crystal & symmetry & functional & electron effective mass [m_e] \\
\hline
GeHfO$_{8}$Sn$_{2}$ & Cmm2 & r²SCAN+D3(BJ) & 0.30 \\
AgCl$_{4}$MgRb & I4mm & r²SCAN & 0.57 \\